Simulation summary

Task: estimate the r²SCAN result for Cl5 Cs2 Ir1 O1 [Cmcm].
Answer: calculated band gap 1.65 eV

Q: What does r2SCAN+rVV10 give for Cu1 In2 Sc1 [I4/mmm]?
A: The volume is 19.1 Å³ per atom.